Task: estimate the r²SCAN+rVV10 result for BeNiLiSi in F-43m, no. 216.
Answer: shear modulus 81 GPa and Young's modulus 203 GPa

Q: What does r2SCAN meta-GGA give for the Be5O5H (130) surface in Cm, no. 8?
A: The surface energy is 0.84 J/m2.